We ran r2SCAN on HSE06 geometries on the Si_Hf–Ti_Hf center in monoclinic HfO₂ (charge -1, spin 1/2, about C1 symmetry, nucleus: Hf with 7 O at 2.06 to 2.24 Å, 3.34 Å from the atom with the most spin) and found that its atomic spin population (Voronoi partitioning) is 0.003 electrons.